DFT results

## chalcopyrite ZnGeAs2, point defect Fe_Ge, 1 out of 8
r2SCAN meta-GGA results
unit cell dimension a: 5.655 Å
lattice parameter c: 11.22 Å
average nearest-neighbor distance at the 4-coordinate dopant site: 2.399 Å
volume change per atom: -0.474 %

## half-Heusler VCoGe, point defect As_Ge, 1 out of 8
r2SCAN meta-GGA results
unit cell dimension a: 5.469 Å
average nearest-neighbor distance at the 4-coordinate dopant site: 2.347 Å
volume change per atom: 0.025 %

## Fe3Ge (Pm-3m)
GGA-PBEsol results
unit cell dimension a: 3.597 Å
ρ_calc: 8.568 g cm⁻³
average distance from each atom to its closest neighbor: 2.544 Å
smallest interatomic separation: 2.544 Å
measured: a = 3.66 Å (cubic L1_2 (ε1))

## Sr2Cu2HfSe5 (C2/m), point defect Co_Cu, 16.7% Co substitution
HSE06 hybrid DFT results
unit cell dimension a: 13.58 Å
b lattice parameter: 4.035 Å
lattice parameter c: 9.687 Å
average nearest-neighbor distance at the 4-coordinate dopant site: 2.444 Å
volume change per atom: -0.060 %

## Na4AgCl5 (C2/m), point defect Te_Cl (site 2 of 3), 1 out of 15
HSE06 hybrid DFT results
unit cell dimension a: 7.049 Å
b lattice parameter: 3.992 Å
lattice parameter c: 16.68 Å
average nearest-neighbor distance at the 6-coordinate dopant site: 3.084 Å
volume change per atom: 3.838 %

## RhCoZnAl (F-43m)
r2SCAN meta-GGA results
unit cell dimension a: 5.826 Å

## 4H-ZnS (P63mc), Ti substituting for Zn (site 2 of 2), 1 in 16
r2SCAN meta-GGA results
unit cell dimension a: 3.824 Å
lattice parameter c: 12.52 Å
average nearest-neighbor distance at the 4-coordinate dopant site: 2.427 Å
volume change per atom: 1.261 %

## MgYAl (P31m), point defect Ga_Al (next to 3 Mg and 6 Y), 1 out of 9
r2SCAN meta-GGA results
unit cell dimension a: 7.354 Å
lattice parameter c: 4.533 Å
average nearest-neighbor distance at the 9-coordinate dopant site: 3.025 Å
volume change per atom: -0.584 %